crystal & case & method & remark & mean ΔE$_{B}$(Ti 2p) (initial state, relative to the electrode-interior mean) [eV] & minimum initial-state contribution to the Ti 2p binding-energy shift, measured from the mean line inside the electrode [eV] & maximum initial-state Ti 2p core-level shift relative to the mean line inside the electrode [eV] \\
\hline
monoclinic HfO2(001) between TiN(111) electrodes & model's 10 Ti atoms bonded to three N and one O in the electrode in a stack & PBEsol on r²SCAN geometries & atoms' shifts narrowly missed their lab check; one small model of the interface & -0.46 & -0.75 & -0.34 \\